Formula & Symmetry & System & Theory & Remark & top zone-centre optical mode [cm-1] \\
\hline
WMo$_2$Se$_6$ & Cm, #8 & - & HSE06+D3 & without LO-TO splitting & 362 \\
ZrTaMoSi6 & P2 & - & PBEsol & without LO-TO splitting & 412 \\
Ag2WTe4 & I-42m & - & BEEF-vdW & without LO-TO splitting & 218 \\
RuLaSrBaO$_6$ & R3, #146 & - & MACE-MPA-0 (machine-learned potential) & not the ground state; without LO-TO splitting & 695 \\
GaInSSe$_2$ & Cc, #9 & -1% biaxial strain in the (010) plane & r2SCAN & without LO-TO splitting & 382 \\
La2TlO4F & C2/m & - & SevenNet-0 (machine-learned potential) & without LO-TO splitting & 448 \\
Hf$_2$ZrCaO$_7$ & C2, #5 & - & PBEsol & without LO-TO splitting & 838 \\
half-Heusler PtTiGe & F-43m, #216 & at 12 GPa & r2SCAN & without LO-TO splitting & 280 \\
YLi$_2$RbCl$_6$ & R-3, #148 & at 6 GPa & r2SCAN+D3(BJ)-ATM & without LO-TO splitting & 378 \\
Zr$_4$P$_2$Se$_3$S & Pm, #6 & - & rVV10 & without LO-TO splitting & 359 \\
Pb$_3$SSe$_2$ & P-3m1, #164 & - & PET-MAD-S 1.6 (machine-learned potential) & without LO-TO splitting & 196 \\
Ba3In2As3P & C2 & at 3 GPa & PBEsol & without LO-TO splitting & 317 \\